DFT results

crystal	symmetry	system	theory	remark	ΔE_sub [eV]
beta-niobium subcarbide	-	Zr at the Nb position, sublattice concentration 1/18	r²SCAN+rVV10	-	0.14
Nb₂TaN₃	Imm2	vanadium at the Nb position (site 2 of 2), sublattice concentration 1/8	r2SCAN	-	0.34
Zn₅Ba	Cmcm	Ca at the Ba position, sublattice concentration 1/4	BEEF-vdW	-	0.28
Bi₂SrO₆	P3̄1m	Hf at the Bi position, sublattice concentration 1/6	PBEsol	-	-5.55
Sn8Ge7Si	P1	Pb substituting for Sn (site 3 of 8), 1 in 16	BEEF-vdW	doubtful: it includes the strain energy of another functional's geometry	0.56
InNi₂CoSb	P6̄m2	Hg at the In position, sublattice concentration 1/6	PBEsol	-	0.90
CuAlSTe	I212121	Cd substituting for Al, 1 in 8	vdW-DF-cx	doubtful: it includes the strain energy of another functional's geometry	1.12
CoV₃	Pm3̄n	As at the vanadium position, sublattice concentration 1/24	PET-OMat-S (machine-learned potential)	-	-0.22
In₄Cu₃Ni₅	P2/m	Ge at the In position (next to 3 Cu and 7 Ni), sublattice concentration 1/8	HSE06	-	-0.68
Sn₇Ge₄Si₃	Cm	Al at the Ge position (next to 3 Ge and 1 Sn), sublattice concentration 1/12	SevenNet-l3i5 (machine-learned potential)	-	0.08
RbKAuP	Ama2	Si substituting for P, 1 in 8	r²SCAN+rVV10	doubtful: it includes the strain energy of another functional's geometry	1.72
Sc₄C₂Bi	R3̄m	Cd at the Bi position, sublattice concentration 1/4	PBEsol	-	0.78
Ni₄CaO₈	R3̄m	N at the O position (site 1 of 2), sublattice concentration 1/16	r2SCAN	-	3.16
CoIr₂Mn	P4/mmm	Fe at the Mn position, sublattice concentration 1/8	r2SCAN	doubtful: the cells may be in different spin or electronic states, so their differences needn't come from the stated change	1.16
ZnRh₃La₂P₄	P4̄m2	Mg at the Zn position, sublattice concentration 1/4	PET-MAD-S 1.6 (machine-learned potential)	-	-0.57
CaAsSe₃	P1	S at the As position (site 1 of 2), sublattice concentration 1/6	vdW-DF2	doubtful: it includes the strain energy of another functional's geometry	0.83